Simulation summary

Within PBEsol at r2SCAN's lattice, a B–Sn defect pair (B(C)–Sn(C)) in C (#227) (charge +1, C3v symmetry, atom: the defect's B, with 3 C and 1 Sn as neighbours) is found to have a single-atom (Einstein) wavenumber (stiffest axis, with all other atoms held) of 991 cm-1.
C-site B in 4H-SiC (#186) (4H polytype, charge +1, C3v symmetry, atom: the defect's B, with 4 Si as neighbours) was studied in r2SCAN (remark: may depend on the cell's size and k-points), where its single-atom (Einstein) wavenumber (stiffest axis, with all other atoms held) equals 759 cm-1, its single-atom (Einstein) wavenumber (middle axis, with all other atoms held) equals 615 cm-1 and its single-atom (Einstein) wavenumber (softest axis, with all other atoms held) equals 585 cm-1.
A C–O defect pair (C(N)–O(N)) in 2H-AlN (charge 0, Cs symmetry, atom: the defect's C, with 4 Al as neighbours) was studied in PBEsol at r2SCAN's lattice, where its single-atom (Einstein) wavenumber (stiffest axis, with all other atoms held) equals 772 cm-1.
A N–Y defect pair (N(O)–Y(Hf)) in HfZrO4 (#7) (polar orthorhombic phase, Hf and Zr in alternate (001) planes, charge 0, at a 3-fold site of O, C1 symmetry, atom: the defect's N, with 1 O, 2 Zr, 1 Y and 1 Hf as neighbours) was studied in r2SCAN, where its single-atom (Einstein) wavenumber (stiffest axis, with all other atoms held) equals 701 cm-1, its single-atom (Einstein) wavenumber (middle axis, with all other atoms held) equals 506 cm-1 and its single-atom (Einstein) wavenumber (softest axis, with all other atoms held) equals 417 cm-1.
Within r2SCAN, an Al–N defect pair (Al(Ge)–N(Ge)) in diamond-cubic Ge (#227) (at the measured lattice, charge -2, Cs symmetry, atom: the defect's N, with 1 Al and 2 Ge as neighbours) (remark: the cell may be too small) is found to have a single-atom (Einstein) wavenumber (stiffest axis, with all other atoms held) of 601 cm-1, a single-atom (Einstein) wavenumber (middle axis, with all other atoms held) of 569 cm-1 and a single-atom (Einstein) wavenumber (softest axis, with all other atoms held) of 219 cm-1.
A F–P defect pair (F(O)–P(Si)) in sinoite (Si2N2O) (charge -2, C1 symmetry, atom: the defect's F, with 1 Si as neighbours) was studied in PBEsol at r2SCAN's lattice, where its single-atom (Einstein) wavenumber (stiffest axis, with all other atoms held) equals 711 cm-1.
Within r2SCAN, Mg on Zr's site in monoclinic ZrO2 (P21/c) (charge 0, C1 symmetry, atom: the defect's Mg, with 7 O as neighbours) is found to have a single-atom (Einstein) wavenumber (stiffest axis, with all other atoms held) of 382 cm-1, a single-atom (Einstein) wavenumber (middle axis, with all other atoms held) of 270 cm-1 and a single-atom (Einstein) wavenumber (softest axis, with all other atoms held) of 259 cm-1.
Within r2SCAN, C on O's site next to F on O's site in α-Al2O3 (R-3c) (charge -3, C1 symmetry, atom: the defect's F, with 2 Al as neighbours) is found to have a single-atom (Einstein) wavenumber (stiffest axis, with all other atoms held) of 518 cm-1, a single-atom (Einstein) wavenumber (middle axis, with all other atoms held) of 417 cm-1 and a single-atom (Einstein) wavenumber (softest axis, with all other atoms held) of 345 cm-1.
Within r2SCAN, an Al–Hf defect pair (Al(La)–Hf(La)) in hexagonal La2O3 (charge -1, C1 symmetry, atom: the defect's Al, with 4 O, 1 Hf and 1 La as neighbours) is found to have a single-atom (Einstein) wavenumber (stiffest axis, with all other atoms held) of 541 cm-1, a single-atom (Einstein) wavenumber (middle axis, with all other atoms held) of 513 cm-1 and a single-atom (Einstein) wavenumber (softest axis, with all other atoms held) of 432 cm-1.
Within r2SCAN, a vacancy–H defect pair (V(Mo)–H(i)) in molybdenite (MoS2) (#194) (2H polytype, at the measured lattice, charge -3, Cs symmetry, atom: the defect's H, with 1 S as neighbours) (remark: the structure may be metastable in r2SCAN) is found to have a single-atom (Einstein) wavenumber (stiffest axis, with all other atoms held) of 2521 cm-1, a single-atom (Einstein) wavenumber (middle axis, with all other atoms held) of 673 cm-1 and a single-atom (Einstein) wavenumber (softest axis, with all other atoms held) of 653 cm-1.